{"compound": "HfPtO4", "space_group": "Cmmm", "system": "input structure: Cmmm, No. 65", "method": "r2SCAN+D3(BJ)", "remark": "doubtful", "average electron effective mass [m_0]": 0.40}
{"compound": "Ag7Zr6F31", "space_group": "R-3", "system": "+1% uniaxial strain along [11-20], other dimensions held", "method": "r2SCAN+rVV10+SOC", "average electron effective mass [m_0]": 0.72}
{"compound": "Rb2AuI3Br2", "space_group": "P-1", "method": "DFT-r2SCAN", "remark": "doubtful", "average electron effective mass [m_0]": 0.12}
{"compound": "CI2Se4", "space_group": "Pna21", "system": "at p = 2 GPa", "method": "HSE06+D3", "average electron effective mass [m_0]": 0.37}
{"compound": "C23H12F3NO6Se4", "space_group": "P-1", "method": "HSE06+D3(BJ)", "remark": "doubtful", "average electron effective mass [m_0]": 5.71}
{"compound": "C4H6Cl10Si4", "space_group": "P-1", "system": "at p = 4 GPa", "method": "rVV10", "average electron effective mass [m_0]": 1.43}
{"compound": "cubic CaSiO3 perovskite", "space_group": "Pm-3m", "method": "AM05", "average electron effective mass [m_0]": 0.39}
{"compound": "Na2LiCoH6", "space_group": "P-3m1", "method": "DFT-r2SCAN", "average electron effective mass [m_0]": 0.71}